Computed values

[r²SCAN] MnCu5Sb in P4/mmm, no. 123: formation enthalpy = 0.09 eV per atom
[SG4] MgPbSn2Se4 in P2/m, no. 10: mean atomic volume = 25.3 Å^3/atom